Computed values

Q: What does PET-OMat-S (machine-learned potential) give for Sr₂Mg₂Au₂SiGe₃ (space group No. 5)?
A: The polycrystalline shear wave velocity is 2.357 km s⁻¹ and the Θ_D (elastic) is 278.6 K.

Q: What does PET-OMAD-S (machine-learned potential) give for Mo₄IrRh₃ (space group No. 139)?
A: The polycrystalline shear wave velocity is 3.395 km s⁻¹ and the Θ_D (elastic) is 463.1 K.

Task: estimate the GGA-PBEsol result for Cs2Rb2TlBr5 (space group C2).
Answer: polycrystalline shear wave velocity 1.212 km s⁻¹ and Θ_D (elastic) 116.2 K

Q: What does HSE give for W₈Al₃C (space group No. 89)?
A: The polycrystalline shear wave velocity is 2.870 km s⁻¹ and the Θ_D (elastic) is 393.4 K.

Task: estimate the GGA-PBEsol result for MgY₄Se₇ (space group No. 8).
Answer: polycrystalline shear wave velocity 2.498 km s⁻¹ and Θ_D (elastic) 286.3 K

Q: What does GGA-PBEsol give for KNaTeBrCl5 (space group P1)?
A: The polycrystalline shear wave velocity is 1.234 km s⁻¹ and the Θ_D (elastic) is 130.1 K.

Q: What does PBEsol+D4 give for K₂Li₄PSb (space group No. 25)?
A: The polycrystalline shear wave velocity is 2.410 km s⁻¹ and the Θ_D (elastic) is 277.5 K.

Task: estimate the MACE-MPA-0+D3(BJ) (machine-learned potential) result for Li₂Tl₂STe₂Se (space group No. 5).
Answer: polycrystalline shear wave velocity 1.311 km s⁻¹ and Θ_D (elastic) 144.1 K

Task: estimate the GGA-PBEsol result for Co₂NiCdN (space group No. 123).
Answer: polycrystalline shear wave velocity 3.081 km s⁻¹ and Θ_D (elastic) 463.4 K

Task: estimate the PET-OMAD-S (machine-learned potential) result for Cu2InGaS4 (space group I-4).
Answer: polycrystalline shear wave velocity 2.410 km s⁻¹ and Θ_D (elastic) 299.5 K

Q: What does GGA-PBEsol give for Ti₃GeO₈ (space group No. 21)?
A: The polycrystalline shear wave velocity is 3.851 km s⁻¹ and the Θ_D (elastic) is 576.4 K.

Task: estimate the GGA-PBEsol result for Cs2ZrBrCl5 (space group Cm).
Answer: polycrystalline shear wave velocity 1.284 km s⁻¹ and Θ_D (elastic) 135.7 K

Task: estimate the PET-OMat-S (machine-learned potential) result for Ba₂Ga₃Si₃In₂ (space group No. 5).
Answer: polycrystalline shear wave velocity 1.705 km s⁻¹ and Θ_D (elastic) 195.9 K

Task: estimate the MACE-MPA-0 (machine-learned potential) result for Hf₂TiPt₉ (space group No. 164).
Answer: polycrystalline shear wave velocity 2.385 km s⁻¹ and Θ_D (elastic) 315.4 K

Q: What does GGA-PBEsol give for VAl (space group No. 65)?
A: The polycrystalline shear wave velocity is 4.266 km s⁻¹ and the Θ_D (elastic) is 588.2 K.

Task: estimate the PET-MAD-S 1.6 (machine-learned potential) result for Zr3TiAg4In4 (space group P-43m).
Answer: polycrystalline shear wave velocity 1.921 km s⁻¹ and Θ_D (elastic) 228.3 K